Calculated properties

We ran HSE06 on Na₂CsNbO₄ in No. 121 and found that its E_f is -2.28 eV/atom.
When RhPt₅ in No. 123 is calculated with vdW-DF3-opt2, the density of states N(E) averaged over approximately EF ± 0.4 eV is 1.558 states/eV per atom.
We ran SevenNet-l3i5 (machine-learned potential) on MgCu₂Ga in No. 123 (+2.4% shear strain between [100] and [001]) (remark: doubtful: it relaxed to a cell whose proportions differ from the given one's by over 8%) and found that its total energy per atom referenced to zero strain is 0.899 meV per atom and its τ_shear is 0.843 GPa.
We ran HSE06 on BaAuIn₅ in No. 123 and found that its theoretical energy gap is 0.00 eV.
We ran r2SCAN on TaAu₅ in No. 189 and found that its mean atomic volume is 17.3 Å³ per atom.
When Ta₃TiCN₃ in No. 6 is calculated with r2SCAN, the e-ph coupling constant is 0.724 and the electron mean free path λ (300 K) is 3.253 nm.
We ran PBEsol on Y₆InBiO₂ in No. 225 (+1% uniaxial strain along [110], other dimensions held) (remark: without LO-TO splitting) and found that its highest Γ-point phonon frequency is 376 cm⁻¹.
We ran LAK on WMnAl in No. 107 and found that its density of states N(E) averaged over approximately EF ± 0.2 eV is 0.447 states/eV per atom and its mean Fermi speed is 3.501 10⁵ m/s.
When Ga₃AlAs₂Sb₂ in No. 160 (-1% uniaxial strain along [1-100]) is calculated with PBEsol, the mean atomic volume is 25.6 Å³ per atom.
When rock-salt magnesium selenide in No. 225 (-1% biaxial strain in the (001) plane) is calculated with PET-OMAD-S (machine-learned potential), the mean atomic volume is 19.9 Å³ per atom.
When Cs₂NaAlH₆ in No. 225 is calculated with r2SCAN+D3(BJ), the total (electronic + ionic) dielectric constant is 8.5.
When Rb2Ga2SiGe in P-6m2 (+3% biaxial strain in the (0001) plane) is calculated with BEEF-vdW, the lowest Γ-point phonon frequency excluding acoustic modes (imaginary reported as negative) is 47.35 cm⁻¹.
We ran GW (G0W0@HSE06) on InCdGaF₆ in No. 149 (+3.6% biaxial strain in the (0001) plane, other dimensions held) and found that its theoretical energy gap is 6.27 eV.
We ran LDA on Y₂SnS₄ in No. 12 and found that its Debye temperature from elastic wave velocities is 285.8 K.
When TiTa₄Mo in No. 12 (+1.5% uniaxial strain along [100]) is calculated with EAM (force field), the total energy per atom referenced to zero strain is 1.868 meV per atom and the uniaxial tensile stress (negative in compression) is 2.292 GPa.
We ran PBEsol on MgBeGe₂P₄ in No. 82 (on the lattice of MgBeSn2P4) and found that its lowest Γ-point phonon frequency excluding acoustic modes (imaginary reported as negative) is 123.4 cm⁻¹.
We ran PBEsol on TiW2Pt2Al3 in P4mm and found that its E_f is -0.42 eV/atom.
When Zn₂InN in No. 166 is calculated with SevenNet-l3i5 (machine-learned potential), the E_f is 0.23 eV/atom.
We ran PBEsol on KRbH₂F₄ in No. 97 (at 4 GPa) and found that its total (electronic + ionic) dielectric constant is 5.2.
When BaGa₂Si₂ in No. 164 is calculated with HSE06, the density of states N(E) averaged over approximately EF ± 0.2 eV is 0.122 states/eV per atom.
We ran EAM (force field) on Pt₅Au in No. 123 (-1.2% biaxial strain in the (001) plane) and found that its total energy per atom referenced to zero strain is 1.677 meV per atom and its average in-plane stress (tensile positive) is -1.447 GPa.
We ran LDA on Rh3CuNi4 in P4/mmm and found that its magnetic moment is 0.00 μB/atom.
When CaCo₂Si₂ in No. 139 (+2.4% biaxial strain in the (001) plane) is calculated with BEEF-vdW, the density of states N(E) averaged over approximately EF ± 0.2 eV is 0.590 states/eV per atom, the total energy per atom referenced to zero strain is 12.51 meV per atom and the average in-plane stress (tensile positive) is 5.117 GPa.
When ScSbSe in No. 129 is calculated with PBEsol, the mean atomic volume is 23.2 Å³ per atom.